Calculations on polar orthorhombic (Pca21) HfO<sub>2</sub> with Pb on 9.38% of the cation sites and compensating vacancies on 4.69% of the O sites (at zero stress, single quasirandom Hf<sub>29</sub>Pb<sub>3</sub>O<sub>61</sub> supercell without domain walls, tensor axes: 1 long axis, 3 along P (P = 0 in fluorite)) with HSE06 (remark: not checked against measurements) yield an elastic stiffness constant C<sub>11</sub> of 268 GPa, an elastic stiffness constant C<sub>22</sub> of 312 GPa, an elastic stiffness constant C<sub>33</sub> of 324 GPa, an elastic stiffness constant C<sub>23</sub> of 94 GPa, an elastic stiffness constant C<sub>13</sub> of 67 GPa and an elastic stiffness constant C<sub>12</sub> of 92 GPa.

With r2SCAN, we obtain for wurtzite-structure AlN containing 16.7 at.% magnesium and 8.33 at.% tantalum relative to total cations ((0001) film, +3% epitaxial strain, one Al<sub>36</sub>Mg<sub>8</sub>Ta<sub>4</sub>N<sub>48</sub> SQS supercell, single-domain state) (remark: not checked against measurements) an elastic stiffness constant C<sub>11</sub> of 296 GPa, an elastic stiffness constant C<sub>12</sub> of 98 GPa, an elastic stiffness constant C<sub>13</sub> of 108 GPa, an elastic stiffness constant C<sub>33</sub> of 197 GPa and an elastic stiffness constant C<sub>44</sub> of 117 GPa.

Calculations on polar orthorhombic (Pca21) ZrO2 with In on 12.5% of the cation sites and Nb on 12.5% of the cation sites (stress-free, one quasi-random Zr24In4Nb4O64 cell, single domain, axis 1 the long one and 3 along the polarization as counted from fluorite) with LDA (remark: not checked against measurements) yield an elastic stiffness constant C<sub>11</sub> of 352 GPa, an elastic stiffness constant C<sub>22</sub> of 372 GPa, an elastic stiffness constant C<sub>33</sub> of 353 GPa, an elastic stiffness constant C<sub>23</sub> of 129 GPa, an elastic stiffness constant C<sub>13</sub> of 108 GPa and an elastic stiffness constant C<sub>12</sub> of 146 GPa.

Calculations on polar orthorhombic (Pca21) Hf0.5Zr0.5O2 with La on 3.12% of the cation sites, Al on 3.12% of the cation sites and compensating vacancies on 1.56% of the O sites (stress-free, one quasi-random Hf15Zr15LaAlO63 cell, single domain, axis 1 the long one and 3 along the polarization as counted from fluorite) with r2SCAN (remark: not checked against measurements) yield an elastic stiffness constant C<sub>11</sub> of 350 GPa, an elastic stiffness constant C<sub>22</sub> of 357 GPa, an elastic stiffness constant C<sub>33</sub> of 355 GPa, an elastic stiffness constant C<sub>23</sub> of 113 GPa, an elastic stiffness constant C<sub>13</sub> of 99 GPa and an elastic stiffness constant C<sub>12</sub> of 130 GPa.

With PBEsol, we obtain for wurtzite Al0.75Sc0.25N with La on 16.7% of the cation sites ((0001) film at +1% biaxial strain, one quasi-random Al28Sc12La8N48 cell, single domain) (remark: not checked against measurements) an elastic stiffness constant C<sub>11</sub> of 207 GPa, an elastic stiffness constant C<sub>12</sub> of 122 GPa, an elastic stiffness constant C<sub>13</sub> of 112 GPa, an elastic stiffness constant C<sub>33</sub> of 179 GPa and an elastic stiffness constant C<sub>44</sub> of 67 GPa.

Calculations on polar orthorhombic (Pca21) Hf<sub>0.5</sub>Zr<sub>0.5</sub>O<sub>2</sub> with Sc on 12.5% of the cation sites and compensating vacancies on 3.12% of the O sites (at zero stress, single quasirandom Hf<sub>14</sub>Zr<sub>14</sub>Sc<sub>4</sub>O<sub>62</sub> supercell without domain walls, tensor axes: 1 long axis, 3 along P (P = 0 in fluorite)) with PBEsol (remark: not checked against measurements) yield an elastic stiffness constant C<sub>11</sub> of 313 GPa, an elastic stiffness constant C<sub>22</sub> of 379 GPa, an elastic stiffness constant C<sub>33</sub> of 389 GPa, an elastic stiffness constant C<sub>23</sub> of 131 GPa, an elastic stiffness constant C<sub>13</sub> of 104 GPa and an elastic stiffness constant C<sub>12</sub> of 137 GPa.

With HSE06, we obtain for wurtzite-structure ZnO containing 4.17 at.% lithium and 4.17 at.% indium relative to total cations (unstressed single-domain crystal, disorder represented by a single Zn<sub>44</sub>Li<sub>2</sub>In<sub>2</sub>O<sub>48</sub> quasirandom cell) (remark: not checked against measurements) an elastic stiffness constant C<sub>11</sub> of 201 GPa, an elastic stiffness constant C<sub>12</sub> of 113 GPa, an elastic stiffness constant C<sub>13</sub> of 98 GPa, an elastic stiffness constant C<sub>33</sub> of 201 GPa and an elastic stiffness constant C<sub>44</sub> of 42 GPa.

With LDA, we obtain for polar orthorhombic (Pca21) Hf0.5Zr0.5O2 with Gd on 12.5% of the cation sites and compensating vacancies on 3.12% of the O sites ((111) film at -2% biaxial strain, one quasi-random Hf14Zr14Gd4O62 cell, single domain, axis 1 the long one and 3 along the polarization as counted from fluorite) (remark: not checked against measurements) an elastic stiffness constant C<sub>11</sub> of 388 GPa, an elastic stiffness constant C<sub>22</sub> of 399 GPa, an elastic stiffness constant C<sub>33</sub> of 396 GPa, an elastic stiffness constant C<sub>23</sub> of 151 GPa, an elastic stiffness constant C<sub>13</sub> of 153 GPa and an elastic stiffness constant C<sub>12</sub> of 176 GPa.

Calculations on wurtzite Al0.67Sc0.33N with B on 8.33% of the cation sites ((0001) film at -1% biaxial strain, one quasi-random Al28Sc16B4N48 cell, single domain) with r2SCAN (remark: not checked against measurements) yield an elastic stiffness constant C<sub>11</sub> of 309 GPa, an elastic stiffness constant C<sub>12</sub> of 157 GPa, an elastic stiffness constant C<sub>13</sub> of 124 GPa, an elastic stiffness constant C<sub>33</sub> of 215 GPa and an elastic stiffness constant C<sub>44</sub> of 91 GPa.

Calculations on wurtzite-structure GaN with 25% of its cation sites occupied by Sc (unstressed single-domain crystal, disorder represented by a single Ga<sub>36</sub>Sc<sub>12</sub>N<sub>48</sub> quasirandom cell) with r²SCAN+rVV10 (remark: not checked against measurements) yield an elastic stiffness constant C<sub>11</sub> of 302 GPa, an elastic stiffness constant C<sub>12</sub> of 143 GPa, an elastic stiffness constant C<sub>13</sub> of 121 GPa, an elastic stiffness constant C<sub>33</sub> of 269 GPa and an elastic stiffness constant C<sub>44</sub> of 81 GPa.

Calculations on polar orthorhombic (Pca21) Hf<sub>0.5</sub>Zr<sub>0.5</sub>O<sub>2</sub> with La on 12.5% of the cation sites and compensating vacancies on 3.12% of the O sites ((001) film, 0% biaxial strain, Hf<sub>14</sub>Zr<sub>14</sub>La<sub>4</sub>O<sub>62</sub> SQS cell, single domain, axis 1 = long axis, axis 3 ∥ P (fluorite reference)) with PBEsol (remark: not checked against measurements) yield an elastic stiffness constant C<sub>11</sub> of 299 GPa, an elastic stiffness constant C<sub>22</sub> of 343 GPa, an elastic stiffness constant C<sub>33</sub> of 360 GPa, an elastic stiffness constant C<sub>23</sub> of 129 GPa, an elastic stiffness constant C<sub>13</sub> of 113 GPa and an elastic stiffness constant C<sub>12</sub> of 125 GPa.

Calculations on wurtzite-structure AlN containing 16.7 at.% gallium and 16.7 at.% gadolinium relative to total cations (unstressed single-domain crystal, disorder represented by a single Al<sub>32</sub>Ga<sub>8</sub>Gd<sub>8</sub>N<sub>48</sub> quasirandom cell) with HSE06 (remark: not checked against measurements) yield an elastic stiffness constant C<sub>11</sub> of 302 GPa, an elastic stiffness constant C<sub>12</sub> of 134 GPa, an elastic stiffness constant C<sub>13</sub> of 113 GPa, an elastic stiffness constant C<sub>33</sub> of 300 GPa and an elastic stiffness constant C<sub>44</sub> of 88 GPa.